Ag in Fm-3m, interstitial H, another low site, H next to 4 Ag, 1.78 Å from the nearest ideal Ag site; DFT (r2SCAN); shortest H-Ag distance: 1.87 Å